First-principles data

Within HSE06 ΔSCF on r²SCAN geometries, a Ga atom (neighbours O at 1.86, 1.91, 1.93, 1.95 and 2.17 Å; nearest metal Ga at 2.76 Å) in amorphous InGaZnO4 (defect-free, quenched sample 8) (remark: not checked against measurements; a learned potential made the glass) is found to have a Ga 2p core-level binding energy shift relative to the Ga average in the defect-free film of 0.26 eV.